* Ga2Tl2SeTe3 (space group #42): HSE06@PBE (remark: doubtful: the k-points may have missed a band edge, or a crossing of bands) calculated VBM–CBM gap 0.6 eV
* Al2B4N5P (space group #156), at 6 GPa: rSCAN calculated VBM–CBM gap 0.0 eV